First-principles data

GGA-PBEsol run on HfFeGa5 (P4/mmm), -3.6% uniaxial strain along [100] finished: V/N = 15.2 Å³ per atom
GGA-PBEsol run on CdZnSSe (P-4m2) finished: lowest optical-branch frequency at the BZ center (negative for an imaginary mode) = 45.19 cm^-1
GFN1-xTB (tight binding) run on trigonal ordered Sn0.25Si0.25Ge0.5 (No. 156), uniaxial strain ∥ [1-100]: +1.5% finished: E_strain = 1.197 meV atom⁻¹, stress along the uniaxial loading direction (positive for tension) = 1.080 GPa
r²SCAN run on orthorhombic WNbSiN (No. 25) finished: density = 10.01 g/cc, ⟨d_NN⟩ = 2.298 Å, cell length a = 2.786 Å, b-axis lattice constant = 2.853 Å, unit-cell edge length c = 6.655 Å, average distance from the Nb site to its 2 nearest neighbors = 2.255 Å
TASK run on triclinic ordered CaSi1.5Ge0.5O5 (No. 2) finished: computed minimum vertical band gap = 6.487 eV
GGA-PBEsol run on inverse perovskite Sc3InN finished: mean density of states in a window of roughly ±0.2 eV centred on E_F = 0.461 states/eV per atom
r²SCAN run on Cu2CdGeS2Te2 (Fmm2) (remark: doubtful: the gap is so narrow that the bands may be inverted) finished: effective mass of electrons = 0.08 m₀
r²SCAN run on trigonal LiBiF6 (No. 149) (remark: without LO-TO splitting) finished: highest Γ-point phonon frequency = 556 cm^-1
SOGGA run on tetragonal CoPd3 (No. 123), +2% biaxial strain parallel to (001), zero out-of-plane strain finished: mean density of states in a window of roughly ±0.2 eV centred on E_F = 1.075 states/eV per atom, mean carrier speed at the Fermi energy = 3.361 10⁵ m/s, spin polarization near the Fermi level = -58.09 %, maximum local spin moment = 2.072 μ_B, ⟨σ_∥⟩ (tension positive) = 8.123 GPa; vs experiment: unstrained CoPd3 (phase not stated): ordered moment 1.92 μB (for Co, neutron diffraction)
HSE run on rhombohedral ordered In0.4Al0.6As0.8Sb0.2 (No. 160), in the In2Al3P4Sb lattice finished: computed band gap = 1.46 eV
rev-vdW-DF2 run on tetragonal Sn3Ge2Pb (No. 119) finished: bulk modulus B_0 = 36 GPa
GGA-PBEsol run on trigonal AgAlS2 (No. 156), -2.4% biaxial strain parallel to (11-20), zero out-of-plane strain finished: E_strain = 15.56 meV atom⁻¹, ⟨σ_∥⟩ (tension positive) = -6.095 GPa